Relaxed structures from a DFT study of these cases:
- tetrakis(tert-butoxo)hafnium adsorbed on amorphous InGaZnO4 with 6.9 OH per nm²
- the reaction O-H* + Hf(OtBu)4 → O-Hf(OtBu)3* + tBuOH (Hf(OtBu)4 = tetrakis(tert-butoxo)hafnium) on amorphous InGaZnO4 with 6.9 OH per nm²
- the reaction Hf(OtBu)4 → Hf(OtBu)3* + OtBu* (with one of the surface's OH pulled off it and onto the Hf in the product's settled form; Hf(OtBu)4 = tetrakis(tert-butoxo)hafnium) on amorphous InGaZnO4 with 6.9 OH per nm²

They can include metastable forms and reference structures, such as a clean host or a free molecule. Learned potentials proposed many of the starting structures, and made any amorphous part.

A slab (C16Ga24H64HfIn24O114Zn24), relaxed in r2SCAN+rVV10 with the first 98 atoms held:
267
Lattice="15.4868 0 0 -0.1021 15.0352 0 0 0 35" pbc="T T F"
H 13.029 4.179 6.038
H 4.184 5.554 6
H 5.234 11.696 6.038
H 11.877 13.072 6
O 13.683 4.069 6.732
H 7.177 4.803 6.737
O 5.889 11.587 6.732
H 14.87 12.321 6.737
O 13.054 0.759 7.05
O 4.207 5.426 6.95
O 5.259 8.277 7.05
O 11.899 12.943 6.95
H 0.749 6.621 7.134
H 8.441 14.138 7.134
O 7.815 4.482 7.381
O 0.02 12 7.381
H 9.416 5.014 7.561
H 1.622 12.532 7.561
Zn 7.619 2.545 7.902
Zn 15.311 10.063 7.902
O 5.814 2.281 8.016
Zn 14.177 5.475 8.03
O 0.263 6.619 7.963
O 13.507 9.799 8.016
Zn 6.383 12.993 8.03
O 7.955 14.137 7.963
In 13.474 2.422 8.124
Zn 4.81 3.884 8.088
Ga 4.793 6.894 8.071
In 5.679 9.94 8.124
Zn 12.502 11.401 8.088
Ga 12.486 14.412 8.071
O 10.194 4.968 8.162
O 2.399 12.485 8.162
O 9.234 1.816 8.442
O 1.44 9.334 8.442
O 5.685 5.521 9.051
O 12.799 6.346 9.114
O 13.377 13.039 9.051
O 5.005 13.863 9.114
O 3.44 1.095 9.243
Ga 9.948 3.357 9.173
Zn 7.566 5.383 9.236
O 11.132 8.613 9.243
Ga 2.154 10.875 9.173
Zn 15.258 12.901 9.236
O 14.334 3.949 9.269
O 6.54 11.467 9.269
O 11.721 3.012 9.376
O 3.424 4.023 9.447
H 2.582 4.517 9.396
In 10.544 6.698 9.402
O 3.55 7.158 9.45
O 3.927 10.53 9.376
O 11.116 11.54 9.447
H 10.275 12.035 9.396
In 2.75 14.216 9.402
O 11.243 14.676 9.45
In 5.529 0.868 9.578
In 1.426 7.387 9.645
In 13.221 8.385 9.578
In 9.118 14.905 9.645
O 13.868 1.059 9.787
O 6.073 8.577 9.787
O 8.496 6.919 9.881
O 0.701 14.436 9.881
O 8.463 3.826 10.243
O 0.668 11.343 10.243
O 7.379 0.467 10.582
In 12.734 4.636 10.6
O 1.461 5.46 10.619
O 15.071 7.985 10.582
In 4.939 12.154 10.6
O 9.153 12.978 10.619
Ga 15.463 0.855 10.681
O 1.015 2.371 10.734
Zn 0.083 4.048 10.749
Ga 7.668 8.372 10.681
O 8.707 9.889 10.734
Zn 7.775 11.566 10.749
In 12.019 1.399 10.783
In 4.501 5.53 10.838
In 4.225 8.917 10.783
In 12.194 13.047 10.838
In 3.087 2.375 10.89
In 10.779 9.893 10.89
O 10.985 5.633 11.12
O 3.19 13.151 11.12
O 5.166 2.21 11.183
O 12.858 9.728 11.183
O 9.916 1.225 11.385
Zn 8.12 2.108 11.381
O 2.121 8.743 11.385
Zn 0.326 9.626 11.381
Zn 7.973 4.783 11.968
O 14.294 5.046 11.964
Zn 0.179 12.3 11.968
O 6.499 12.564 11.964
O 6.316 5.734 11.871
O 14.005 13.258 11.87
O 12.473 3.001 11.975
O 4.684 10.525 11.973
O 10.43 8.141 12.122
O 2.754 0.632 12.151
O 3.539 4.279 12.211
O 11.234 11.804 12.205
Zn 14.953 6.872 12.292
Zn 7.139 14.38 12.258
Ga 1.913 5.076 12.435
O 4.294 7.414 12.429
Ga 9.608 12.594 12.431
O 15.103 0.837 12.523
O 7.299 8.375 12.518
O 11.974 14.935 12.467
O 7.456 2.976 12.9
Ga 10.6 6.365 12.863
O 15.138 10.506 12.9
Ga 2.826 13.887 12.876
Ga 10.359 0.509 13.052
Ga 6.086 7.101 13.085
Ga 2.575 8 13.09
Ga 13.775 14.615 13.092
O 0.911 3.711 13.187
O 1.346 6.643 13.214
O 8.631 11.236 13.214
O 9.047 14.171 13.206
In 5.438 2.286 13.285
O 9.223 5.14 13.318
In 13.105 9.841 13.283
O 1.425 12.683 13.317
In 9.138 9.136 13.444
In 1.444 1.623 13.463
In 13.243 3.877 13.616
In 5.451 11.394 13.615
O 6.311 0.347 13.659
O 13.96 7.887 13.657
O 12.035 5.634 13.89
O 4.274 13.181 13.912
Zn 1.139 10.864 14.134
O 10.186 1.891 14.214
Zn 8.92 3.335 14.157
O 2.418 9.458 14.188
O 3.528 2.23 14.536
O 9.755 7.344 14.466
O 11.204 9.782 14.508
O 1.944 14.865 14.496
Ga 13.36 6.573 14.761
O 6.676 6.906 14.813
O 13.16 11.392 14.81
Ga 5.657 14.066 14.795
O 14.266 14.418 14.847
O 5.556 3.754 14.875
O 13.017 2.33 15.038
Ga 0.571 4.098 14.993
O 14.466 5.039 15.009
Ga 8.324 11.616 15.024
O 6.693 12.491 15
H 8.358 14.84 15
O 5.259 9.87 15.053
Zn 0.64 13.609 15.129
Zn 8.494 6.054 15.158
H 6.408 3.887 15.339
H 14.012 11.559 15.26
O 0.634 2.279 15.413
O 3.737 7.383 15.413
O 8.387 9.792 15.441
Ga 11.358 1.816 15.648
O 2.187 4.71 15.555
Ga 3.627 9.221 15.572
O 9.933 12.32 15.597
O 0.338 11.758 15.701
Zn 14.514 1.346 15.77
Ga 3.872 3.694 15.764
O 8.182 4.208 15.768
Zn 6.76 8.868 15.766
Ga 11.524 11.246 15.769
O 11.323 15.022 15.916
O 8.31 14.74 15.962
In 2.953 0.747 16.082
In 10.571 8.311 16.07
Zn 5.45 6.467 16.253
O 12.538 7.309 16.282
O 4.815 14.81 16.303
Zn 13.025 14.087 16.361
H 8.745 3.902 16.497
Ga 2.741 6.221 16.477
H 0.728 11.474 16.535
Ga 9.9 13.987 16.487
H 5.522 0.322 16.82
H 13.129 7.853 16.819
O 10.576 2.897 16.883
O 4.255 5.17 16.93
O 9.152 7.077 17.065
O 2.802 9.831 17.078
O 12.135 12.571 17.084
O 1.411 14.622 17.112
O 3.675 2.387 17.195
O 11.217 9.944 17.167
H 14.171 10.253 17.235
O 14.164 0.36 17.408
O 6.239 7.901 17.362
H 11.221 3.285 17.481
O 1.535 7.032 17.514
H 15.056 0.046 17.634
H 1.795 7.963 17.584
H 7.34 13.346 17.564
H 7.078 7.613 17.749
H 9.493 6.508 17.762
H 3.438 10.073 17.758
H 1.726 14.074 17.838
H 8.334 0.718 17.889
H 3.311 2.735 18.014
H 15.385 9.198 17.999
H 10.8 10.216 18.023
H 15.333 12.421 18.148
C 14.453 9.745 18.16
O 9.926 13.634 18.325
H 13.666 9.032 18.419
C 7.572 13.145 18.611
H 1.122 11.294 18.693
H 7.828 12.089 18.728
C 8.573 0.464 18.921
C 0.185 11.788 18.973
Hf 11.757 12.451 19.067
C 8.733 14.007 19.098
H 9.455 1.032 19.222
H 10.49 8.29 19.25
H 6.674 13.347 19.2
C 14.586 10.759 19.299
H 12.903 1.281 19.442
O 10.481 10.981 19.53
O 13.364 11.436 19.458
H 7.737 0.768 19.556
H 8.35 9.473 19.715
H 0.37 12.43 19.835
H 14.626 14.68 19.936
H 12.011 8.883 19.955
C 10.954 8.702 20.151
O 12.116 13.919 20.257
C 12.571 1.226 20.48
H 11.494 1.403 20.519
H 0.399 9.526 20.525
C 10.266 10.005 20.554
C 14.926 10.041 20.603
C 8.992 13.731 20.571
C 8.762 9.781 20.679
H 9.224 12.68 20.732
H 14.159 9.301 20.841
H 10.866 7.957 20.945
H 9.819 14.335 20.938
H 8.256 10.695 20.991
C 14.29 14.607 20.971
C 12.791 14.879 21.044
H 13.073 2.007 21.056
H 8.094 13.973 21.143
H 14.501 13.602 21.34
H 8.546 9.001 21.412
H 14.977 10.761 21.422
H 14.949 0.293 21.573
H 11.937 10.678 21.746
C 10.862 10.52 21.863
H 10.401 11.467 22.151
C 12.303 14.747 22.485
H 11.232 14.945 22.549
H 10.703 9.804 22.671
H 12.49 13.735 22.851
H 12.924 0.419 23.135
